Calculated properties

Q: What does PBEsol on HSE06 geometries give for a N atom occupying an O lattice site paired with a Li atom occupying a Zn lattice site in IGZO (InGaZnO4) in P2/m, #10 (Ga and Zn ordered in rows, charge +1, spin 1/2, on the O site with 2 Ga and 2 Zn at a mean 2.03 Å, about C1 symmetry, nucleus: Li with 4 O at 1.85 to 2.05 Å, part of the defect, 3.1 Å from the atom with the most spin) (remark: this charge is never the stable one)?
A: The isotropic HFCC of ⁷Li is -0.08 MHz, the lithium-7 axial hyperfine parameter (A∥ − a_iso)/2 is 0.57 MHz, the CQ(⁷Li) is -0.10 MHz and the atomic spin population (Voronoi partitioning) is 0.000 electrons.

Q: What does PBEsol on HSE06 geometries give for a Li atom occupying a Hf lattice site in monoclinic hafnium dioxide in P21/c, #14 (charge -2, spin 1/2, about C1 symmetry, nucleus: Li with 5 O at 1.93 to 2.27 Å, part of the defect, 2.18 Å from the atom with the most spin) (remark: this charge is never the stable one)?
A: The isotropic HFCC of ⁷Li is -1.55 MHz, the lithium-7 axial hyperfine parameter (A∥ − a_iso)/2 is 1.47 MHz, the CQ(⁷Li) is -0.08 MHz and the atomic spin population (Voronoi partitioning) is -0.003 electrons.